## Sc4TiN4 (I4/m), (100) surface, 10.4 Å film
DFT (PBEsol) results
electronic density of states near the Fermi level (within about 0.2 eV): 0.438 states/eV per atom

## Au4In2Sb (No. 166), (10-11) surface, d_slab = 15.6 Å
r2SCAN meta-GGA results
vacuum work function: 4.5 eV